Simulation summary

- O-O dimer formed by self-trapped holes (peroxide, defect charge +2) in a-InGaZnO₄, on atoms no more than a few Å from an O site at the VB top that originally had Zn–O bonds of 1.87 and 1.90 Å and one In–O bond of 2.06 Å: HISS (remark: a learned potential made the glass; not checked against measurements, and a related check on crystals missed; a single hole may be bound too weakly; one site in one model; a lower form of another sort isn't counted) effective U of the defect -0.52 eV